Simulation summary

Q: What does HSE06 on r2SCAN geometries give for an O atom (bonded to 2 In and 1 Ga; 2.61 Å from the defect) at an O vacancy (charge +2; the missing O was bonded to 3 In and 1 Ga; nearest metals In at 2.1 Å, In at 2.5 Å, In at 2.5 Å, Ga at 2.8 Å and Ga at 3.7 Å) in amorphous 3:2:1 indium-gallium-zinc oxide (remark: such values missed their lab check; a learned potential made the glass)?
A: The ¹⁷O quadrupolar coupling constant C_Q is 6.18 MHz.

Task: estimate the LAK on r2SCAN geometries result for an O atom (bonded to 1 In, 1 Ga and 2 Zn at 1.90 to 2.15 Å) in InGaZnO4 in a low-density amorphous state at 5.24 g/cm³ (quenched sample no. 4, free of defects) (remark: such values missed their lab check; a learned potential made the glass).
Answer: ¹⁷O quadrupolar coupling constant C_Q -2.39 MHz

Task: estimate the LAK on r2SCAN geometries result for an O atom (bonded to 4 In; 3.60 Å from the defect) at interstitial H (charge +1; as a hydroxyl; nearest metals Zn at 2.5 Å, In at 2.7 Å, In at 2.8 Å, In at 3.2 Å and In at 3.2 Å) in amorphous 2:1:1 indium-gallium-zinc oxide (remark: such values missed their lab check; a learned potential made the glass).
Answer: ¹⁷O quadrupolar coupling constant C_Q -2.25 MHz

Q: What does r²SCAN give for an O atom (bonded to 1 In and 3 Zn; 3.29 Å from the defect) at interstitial H (charge -1; as H on metal; nearest metals Ga at 1.6 Å, Zn at 2.1 Å, In at 3.1 Å, Zn at 3.2 Å and In at 3.3 Å) in amorphous 3:1:2 indium-gallium-zinc oxide (remark: such values missed their lab check; a learned potential made the glass; usually not the lowest form at this charge; includes a lasting rearrangement of the glass)?
A: The ¹⁷O quadrupolar coupling constant C_Q is -1.39 MHz and the electric-field-gradient (EFG) asymmetry η is 0.45.